DFT results

Task: estimate the r2SCAN+rVV10 result for LiSnP (P3m1).
Answer: lattice constant a 3.809 angstrom, lattice parameter c 5.293 angstrom, ρ_calc 3.911 g cm⁻³ and mean NN distance 2.601 angstrom

Task: estimate the HSE06 result for WMoRhCu (Pmmm).
Answer: isotropic aggregate VS 2.643 km s⁻¹ and elastic-constant Debye temperature TD 366.5 K

Q: What does LDA give for Zr₂GaN (R3̄m)?
A: The wavenumber of the lowest-lying optical phonon at the Brillouin zone centre (negative if imaginary) is 126.4 cm-1.

Q: What does r2SCAN+D3(BJ) give for TiSTe (P-6m2) (at 3 GPa)?
A: The relative volume change is -6.697 %.

Task: estimate the SevenNet-0+D3(BJ) (machine-learned potential) result for Th₃Te₃H₃IBr₂ (Cm).
Answer: wavenumber of the lowest-lying optical phonon at the Brillouin zone centre (negative if imaginary) 39.48 cm-1

Task: estimate the TM result for MoNiAl₂ (P4/mmm).
Answer: DOS within ~0.2 eV of EF 0.514 states/eV per atom and Fermi velocity averaged over the Fermi surface 2.751 10⁵ m/s

Task: estimate the HSE06 result for HfS₂ (I4/m) (cell parameters taken from TiS₂).
Answer: calculated smallest valence-to-conduction band gap at the same k-point 1.405 eV

Q: What does r²SCAN give for Fr₂NbSeI₅ (I4mm)?
A: The calculated energy band gap is 0.81 eV.

Q: What does PBEsol give for ScCdGa (P6̄m2) (cell parameters taken from ScAgGa)?
A: The ρ0λ within the basal plane is 13.31 10⁻¹⁶ Ω m² and the c-axis resistivity–mean free path product is 8.584 10⁻¹⁶ Ω m².

Task: estimate the WC result for HfCo₂B₂ (I4/mmm).
Answer: DOS within ~0.2 eV of EF 0.391 states/eV per atom

Task: estimate the MACE-MPA-0 (machine-learned potential) result for Ti₂Te (P6₃/mmc) (cell parameters taken from Pt₂Te).
Answer: wavenumber of the lowest-lying optical phonon at the Brillouin zone centre (negative if imaginary) 43.27 cm-1

Q: What does PET-MAD-S 1.6 (machine-learned potential) give for ordered Cd₀.₅Hg₀.₅S (I4̄2d)?
A: The average volume per atom is 25.8 Å³ per atom.